Compound; Symmetry; Case; Theory; Remark; Bulk modulus K [GPa]; expt.
CdZn3Se3Te; R3m; -; PET-OMAD-S (machine-learned potential); -; 55; -
InPbSb; P63mc; -; MACE-MPA-0 (machine-learned potential); -; 23; -
L12 AgCu3; Pm-3m; -; SevenNet-l3i5 (machine-learned potential); -; 128; -
ordered Cs2Rb0.5K0.5Sb; P-62m; -; PET-OMat-S (machine-learned potential); -; 9; -
Ba1 Pd1 Sn2; Cmcm; -; PET-MAD-S 1.6 (machine-learned potential); -; 54; -
Cu1 F6 V1; R-3; -; PET-MAD-S 1.6+D3(BJ) (machine-learned potential); -; 38; -
ordered Rb1.5KLi0.5Sb; R-3m; -; HSE06 hybrid DFT; -; 13; -
Fe2 O6 Sr1; P6_3/mcm; -; N12; not the ground state; 111; -
Fe1 Si2 Zr2; C2/m; -; GGA-PBEsol; -; 169; -
Ag1 Ga1 S2; P-4m2; -; PET-OMat-S (machine-learned potential); -; 61; Ag1 Ga1 S2 (chalcopyrite, I-42d): bulk modulus = 67 GPa
Au1 Sc1; Pm-3m; -; PET-OMAD-S (machine-learned potential); -; 108; -
C1 Hf2; P-3m1; -; GGA-PBEsol; -; 142; -
Cu1 O2 Pt1; P2/m; on the lattice of PtAgO2; GGA-PBEsol; -; 77; -
BaSnCl4; P4/mmm; -; HSE06 hybrid DFT; -; 36; -
VGe2; Fddd; -; GGA-PBEsol; -; 145; -
Lu2 Nb1 O7 Sc1; Cm; -; MACE-MPA-0 (machine-learned potential); -; 110; -
Al1 Cr2 N1; P6_3/mmc; -; GGA-PBEsol; -; 189; -
Hg1 In4 P4 Se1; R3m; -; PET-OMat-S (machine-learned potential); -; 55; -
Ga2 N7 Sc3 Y2; R3m; -; MACE-MPA-0 (machine-learned potential); -; 175; -
Ba2 O5 Sc2; P4/mmm; -; MACE-MPA-0 (machine-learned potential); -; 106; -
Ti4InSnC2; P-6m2; -; HSEsol; -; 157; -
TiW2Re4; I4mm; -; PET-MAD-S 1.6 (machine-learned potential); -; 233; -
Nb2 Ta1 W5; Amm2; -; PET-MAD-S 1.6 (machine-learned potential); -; 188; -
B2 Fe3 Sc1; P6/mmm; -; PET-OMat-S (machine-learned potential); -; 203; -